Calculated properties

Ta at the Hf position (Ta_Hf) in HfIrAl₅ (P4/mmm) (1/4 substitution) was studied in HSE06 hybrid DFT, where its ΔE_sub equals 1.21 eV.